Calculated properties

Crystal  System  Method  Remark  ¹⁷O C_Q [MHz]  EFG asymmetry parameter η
a-InGaZnO4 at a low density of 5.53 g/cm³  O atom (bonded to 1 In and 2 Ga; 2.74 Å from the defect) at interstitial H (charge -1; as a hydroxyl; nearest metals Ga at 2.3 Å, Ga at 2.4 Å, Ga at 3.0 Å, Ga at 3.0 Å and Ga at 3.1 Å)  DFT (r2SCAN)  such values missed their lab check; a learned potential made the glass; metals trap two of the electrons, and in HSE06 such forms are almost never as stable as charge +1; includes a lasting rearrangement of the glass  5.26  0.48